Formula & Symmetry & Case & Theory & Remark & Result \\
\hline
Cu$_3$Nb$_2$O$_8$ & P$\bar{1}$ & Zn$_\text{Nb}$ center, 1-in-4 replacement & GGA-PBEsol & not the ground state; doubtful: the moment doesn't fit the electron count, so bands are partly filled on this k-mesh & density of electronic states g(E) within roughly 0.4 eV on either side of the Fermi level 0.332 states/eV per atom; spin polarization P close to the Fermi level -3.21 %; net spin magnetisation per cell 1.158 Bohr magnetons; largest local spin magnetic moment μ$_{spin}$ 0.502 Bohr magnetons \\
Hf$_2$Pd$_9$Bi & P4/mmm & neutral Hf$_\text{Pd}$ center (site 2 of 4), 24-atom host supercell & vdW-DF2 & - & density of electronic states g(E) within roughly 0.4 eV on either side of the Fermi level 0.633 states/eV per atom \\
CaPt$_4$Al$_6$ & P$\bar{6}$m2 & - & r2SCAN+SOC & - & density of electronic states g(E) within roughly 0.4 eV on either side of the Fermi level 0.348 states/eV per atom \\
Sc10Sn3Sb3 & P-62m & - & r²SCAN & - & density of electronic states g(E) within roughly 0.4 eV on either side of the Fermi level 0.761 states/eV per atom \\
Zr$_3$TiAs$_4$ & P3m1 & neutral Va$_\text{As}$ center (site 1 of 4), 32-atom host supercell & r2SCAN+SOC & - & density of electronic states g(E) within roughly 0.4 eV on either side of the Fermi level 0.462 states/eV per atom \\
PdCu$_6$ & R$\bar{3}$m & Ag$_\text{Cu}$ center (site 3 of 3), 1-in-24 replacement & rMS-RPBEl & - & density of electronic states g(E) within roughly 0.4 eV on either side of the Fermi level 0.303 states/eV per atom \\
CdSn$_2$S$_3$ & I4/mmm & - & rev-vdW-DF2 & - & density of electronic states g(E) within roughly 0.4 eV on either side of the Fermi level 0.088 states/eV per atom \\
Co$_6$NiSi$_7$ & C2/m & - & r²SCAN & - & density of electronic states g(E) within roughly 0.4 eV on either side of the Fermi level 0.379 states/eV per atom; spin polarization P close to the Fermi level -34.60 %; largest local spin magnetic moment μ$_{spin}$ 0.914 Bohr magnetons \\